Simulation summary

## Al2BO12P3 in I-4
r²SCAN results
net moment: 0.0 μB per atom

## ClSe2Tl5 in I4/mcm
r2SCAN+rVV10 results
mean electron mass: 0.27 electron masses

## Ba3Ga2Se6 in C2/c
r2SCAN+rVV10 results
net moment: 0.0 μB per atom

## F3NaSn in P6_3mc
r²SCAN results
electronic permittivity: 2.38
lowest optical vibration at Γ: 71 cm⁻¹
highest vibration at Γ, with the longitudinal shift: 522 cm⁻¹
mean frequency of the polar vibrations: 198 cm⁻¹